Calculations on a •N≡Ga3 dangling bond with the N replaced by S, near the interface of SiO₂ on polar-face Al₀.₂₅Ga₀.₇₅N (1.1 Å from the SiO₂/N-face Al₀.₂₅Ga₀.₇₅N(000-1) interface (interface 2), on the Al₀.₂₅Ga₀.₇₅N side) with TASK (remark: one site in one model; a metastable level in HSE06; the defect moves or rebonds away from this site; the same calculation in HSE06 missed its lab check) yield a Fermi level position above the Al₀.₂₅Ga₀.₇₅N VBM where the stable charge state changes between +2 and +1 of 1.00 eV.

With DFT-r2SCAN, we obtain for V_Ga near the Si₃N₄/Al₀.₂₅Ga₀.₇₅N interface on the polar faces of Al₀.₂₅Ga₀.₇₅N (depth 3.2 Å into Al₀.₂₅Ga₀.₇₅N from interface 1 (metal-face Al₀.₂₅Ga₀.₇₅N(0001)/Si₃N₄ interface), bonded to 4 N) (remark: one site in one model; a metastable level in HSE06; the defect moves or rebonds away from this site; includes a wider rearrangement of the stack; the same calculation in HSE06 missed its lab check) a Fermi level position above the Al₀.₂₅Ga₀.₇₅N VBM where the stable charge state changes between +3 and +2 of 0.51 eV.